According to r²SCAN on HSE06 geometries, a nearest-neighbor $\mathrm{Be_{Ga}}$–$\mathrm{Mn_{Ga}}$ pair in wurtzite gallium nitride (charge +1, spin 1, about Cs symmetry, nucleus: Ga with 4 N at 1.92 to 2.02 Å, 3.16 Å from the atom with the most spin, mean of 2 alike) (remark: the isotropic part lacks core polarization; in a test radical the isotropic part was over 25% off the all-electron value) has an isotropic ⁶⁹Ga hyperfine coupling a of 37.3 MHz and an axial ⁶⁹Ga hyperfine coupling b (A∥ = a + 2b) of 2.37 MHz.
According to hybrid DFT (HSE06), a nearest-neighbor $\mathrm{Al_{Ga}}$–$\mathrm{Li_{Ga}}$ pair in beta-gallium oxide (C2/m) (charge 0, spin 1, on the Ga site with 4 O at a mean 1.84 Å and the Ga site with 6 O at a mean 2.00 Å, about C1 symmetry, nucleus: Ga with 4 O at 1.81 to 1.90 Å, 4.69 Å from the atom with the most spin) (remark: the isotropic part lacks core polarization) has an isotropic ⁶⁹Ga hyperfine coupling a of -40.0 MHz and an axial ⁶⁹Ga hyperfine coupling b (A∥ = a + 2b) of 0.67 MHz.
At the hybrid DFT (HSE06) level, a nearest-neighbor $\mathrm{Te_{P}}$–$\mathrm{V_{Ga}}$ pair in zinc-blende gallium phosphide (F$\bar{4}$3m) (charge -1, spin 1/2, about Cs symmetry, nucleus: Ga with 4 P at 2.35 to 2.38 Å, 2.35 Å from the atom with the most spin, mean of 2 alike) (remark: the isotropic part lacks core polarization) shows an isotropic ⁶⁹Ga hyperfine coupling a of -51.3 MHz and an axial ⁶⁹Ga hyperfine coupling b (A∥ = a + 2b) of 2.65 MHz.